First-principles data

PET-OMat-S (machine-learned potential) predicts that CaCuIn2 intermetallic in Cmcm, no. 63 (remark: without LO-TO splitting) has an ω_max(Γ) of 172 1/cm.

HSE06 gives CuIn2 in P4/nmm (remark: doubtful) an electronic DOS in a window of about ±0.2 eV centered on the Fermi energy of 0.307 states/eV per atom.

PBEsol predicts that IrTiGeSi in Cmmm, no. 65 (in the RuIrGeSi lattice) has an electronic DOS in a window of about ±0.2 eV centered on the Fermi energy of 0.688 states/eV per atom.

optB88-vdW gives Mg3Sr intermetallic in Fm-3m, no. 225 a calculated E_gap of 0.00 eV.